Computed values

## ordered Zn$_{0.8}$Hg$_{0.2}$O (space group I4/m)
SevenNet-0 (machine-learned potential) results
remark: without LO-TO splitting
top optical phonon: 589 cm⁻¹